Formula  Case  Functional  Remark  O K-edge absorption onset at a cross section of 0.25 Mb [eV]  E_centroid (O K-edge XAS, 528–548 eV) [eV]  Photon energy hν of the single maximum in the O K-edge photoabsorption cross-section [eV]
amorphous InGaZnO4  O atom (of a hydroxyl; neighbours Ga at 1.87 Å (which has 4 O), Zn at 2.09 Å (4 O), Zn at 2.09 Å (4 O); H at 1.000 Å; 1.0 Å from the defect) at interstitial H (charge +1; as a hydroxyl; nearest metals Ga at 2.5 Å, Zn at 2.5 Å, Zn at 2.5 Å, Zn at 2.6 Å and Ga at 3.0 Å), 1 eV broadening, energy scale calibrated to ZnO's measured peak  r2SCAN with half a core hole  such values missed their lab check; a learned potential made the glass  534.43  540.46  540.0